Calculations on BaZn<sub>3</sub>O<sub>4</sub> [I-42m, no. 121] with r²SCAN yield a volume of 13.8 Å³ per atom.
With r²SCAN, we obtain for MgVBe2 [Pmm2] a volume of 13.0 Å³ per atom.
With r2SCAN+U, we obtain for Zn<sub>3</sub>Mn<sub>5</sub>O<sub>8</sub> [Pmc2<sub>1</sub>, no. 26] a volume of 12.7 Å³ per atom.
With r²SCAN, we obtain for ScMoO2 [P2/c] a volume of 13.3 Å³ per atom.
With r²SCAN, we obtain for ErHfZnSi<sub>2</sub> [P4/nmm, no. 129] a volume of 18.9 Å³ per atom.
Calculations on (NH<sub>4</sub>)<sub>2</sub>Rb<sub>3</sub>Al<sub>4</sub>TaF<sub>22</sub> [P1, no. 1] with HSE06 yield a volume of 12.4 Å³ per atom.
With r2SCAN+U, we obtain for Cu<sub>2</sub>Ni<sub>5</sub>O<sub>8</sub> [I4/m, no. 87] a volume of 9.7 Å³ per atom.
With r²SCAN, we obtain for Tl3HgNi4O14 [R-3m] a volume of 10.6 Å³ per atom.
Calculations on YCoMnO5 [C2/c] with r2SCAN+U yield a volume of 11.1 Å³ per atom.
Calculations on Mg<sub>2</sub>ZrCr [C2/m, no. 12] with r²SCAN yield a volume of 20.4 Å³ per atom.
With r²SCAN, we obtain for Zn3Ti2N4 [Pmc21] a volume of 12.9 Å³ per atom.
With r²SCAN, we obtain for ScMn<sub>3</sub>Si [Fm-3m, no. 225] a volume of 15.2 Å³ per atom.